{"formula": "GaNb5B2", "sg": "I4/mcm", "xc": "r2SCAN", "lightness (L*)": 77, "a* value": 1, "b* (CIELAB color)": 3, "C*ab": 3}
{"formula": "Rh3Mg7", "sg": "C2/m", "xc": "r2SCAN", "lightness (L*)": 79, "a* value": -3, "b* (CIELAB color)": 4, "C*ab": 5}
{"formula": "Ga3Au4CaBa2", "sg": "P-4m2", "xc": "r2SCAN", "lightness (L*)": 81, "a* value": 3, "b* (CIELAB color)": 1, "C*ab": 3}
{"formula": "Ru3Nd2Ge5", "sg": "Ibam", "xc": "r2SCAN", "lightness (L*)": 73, "a* value": -1, "b* (CIELAB color)": 3, "C*ab": 4}
{"formula": "FeYGe", "sg": "I4/mmm", "xc": "r2SCAN", "lightness (L*)": 71, "a* value": -1, "b* (CIELAB color)": 3, "C*ab": 3}
{"formula": "Ga5Mg6N", "sg": "R-3c", "xc": "r2SCAN", "lightness (L*)": 81, "a* value": -1, "b* (CIELAB color)": -2, "C*ab": 2}
{"formula": "CoNiCuGe", "sg": "F-43m", "xc": "r2SCAN", "lightness (L*)": 78, "a* value": -3, "b* (CIELAB color)": 12, "C*ab": 12}
{"formula": "GaPd3Ca4", "sg": "Pmm2", "xc": "r2SCAN", "lightness (L*)": 81, "a* value": -3, "b* (CIELAB color)": 8, "C*ab": 9}